First-principles data

V2YGe2 (I4/mmm); PBEsol; elastic constant C33 259.4 GPa; elastic constant C44 98.24 GPa; Drude plasma energy (mean over directions) 3.348 eV; Drude plasma energy (in the basal plane) 3.742 eV; resistivity times mean free path, ρλ (mean over directions) 18.98 10⁻¹⁶ Ω m²; resistivity times mean free path, ρλ (in the basal plane) 15.48 10⁻¹⁶ Ω m²
Sn2AlYMg (P3m1); HSE06; elastic constant C33 97.09 GPa; elastic constant C44 33.96 GPa; Poisson's ratio (Hill average) 0.264; longitudinal speed of sound in a polycrystal 4.558 km/s; transverse speed of sound in a polycrystal 2.580 km/s; elastic Debye temperature 288.0 K
LaRa2SbO6 (R-3); PBEsol; elastic constant C33 179.9 GPa; elastic constant C44 51.01 GPa; Poisson's ratio (Hill average) 0.418; longitudinal speed of sound in a polycrystal 4.348 km/s; transverse speed of sound in a polycrystal 1.629 km/s; elastic Debye temperature 216.6 K
Ga3Co2Ti3 (P-62m); HSE06; elastic constant C33 283.4 GPa; elastic constant C44 110.0 GPa; Poisson's ratio (Hill average) 0.250; longitudinal speed of sound in a polycrystal 6.383 km/s; transverse speed of sound in a polycrystal 3.687 km/s; elastic Debye temperature 504.9 K
Mg2GeO4 (magnesium orthogermanate) (P-3m1); PBEsol; elastic constant C33 321.7 GPa; elastic constant C44 62.86 GPa; highest zone-centre vibration of the computed cell 776.5 cm⁻¹; Poisson's ratio (Hill average) 0.266; longitudinal speed of sound in a polycrystal 7.035 km/s; transverse speed of sound in a polycrystal 3.973 km/s [measured: Mg2GeO4 (olivine structure, Pnma): longitudinal speed of sound 7.4 km/s (polycrystal, bulk density 4.028 g/cm3), transverse speed of sound 4.22 km/s (polycrystal, bulk density 3.97 g/cm3)]
ordered Pt2Ge0.5Si0.5 (P4/mmm); HSE06; elastic constant C33 265.5 GPa; elastic constant C44 60.79 GPa; Poisson's ratio (Hill average) 0.347; longitudinal speed of sound in a polycrystal 4.492 km/s; transverse speed of sound in a polycrystal 2.172 km/s; elastic Debye temperature 288.8 K
TaTiSi3C5 (P3m1); PBEsol; elastic constant C33 366.3 GPa; elastic constant C44 51.00 GPa; Poisson's ratio (Hill average) 0.309; longitudinal speed of sound in a polycrystal 7.714 km/s; transverse speed of sound in a polycrystal 4.055 km/s; elastic Debye temperature 596.6 K
Rh2ScSi2 (I4/mmm); PBEsol; elastic constant C33 312.4 GPa; elastic constant C44 71.39 GPa; Drude plasma energy (mean over directions) 4.366 eV; Drude plasma energy (in the basal plane) 3.763 eV; Drude plasma energy (along c) 5.373 eV; resistivity times mean free path, ρλ (mean over directions) 14.59 10⁻¹⁶ Ω m²